compound, symmetry, system, functional, remark, isotropic hyperfine parameter a(⁶⁹Ga) [MHz], ⁶⁹Ga anisotropic hyperfine parameter b (A∥ = a + 2b) [MHz]
wurtzite GaN, P63mc, "B on Ga's site next to Mn on Ga's site, charge 0, spin 2, about C1 symmetry, nucleus: Ga with 4 N at 1.95 to 1.96 Å, 3.18 Å from the atom with the most spin", DD-PBE0 on HSE06 geometries, the isotropic part lacks core polarization, 13.6, 0.74